At the r2SCAN ΔSCF level, Al on Si's site next to Bi on Si's site in diamond cubic Si (Fd-3m) (charge 0, atom: Bi with 3 Si at 2.61 Å and 1 Al at 2.66 Å, part of the defect) (remark: such values missed their lab check, which had only other elements; one k-point can split like atoms by about 0.3 eV; the frozen core may make Bi's shifts too large) shows a Bi 4f BE shift referenced to the bismuth-on-silicon defect with charge +1 of -0.61 eV, an initial-state Bi 4f binding-energy shift with respect to the Bi_Si defect with charge +1 of -0.62 eV and a Bi 4f XPS shift due to final-state effects (referenced to bismuth substituting for silicon in the +1 charge state) of 0.01 eV.
At the HSE06 ΔSCF on r2SCAN geometries level, Bi on Si's site in β-Si3N4 (P63/m) (charge +1, atom: Bi with 4 N at 2.02 to 2.04 Å, part of the defect) (remark: such values missed their lab check, which had only other elements; the frozen core may make Bi's shifts too large) shows a Bi 4f BE shift referenced to the bismuth-on-silicon defect with charge -1 of 2.17 eV.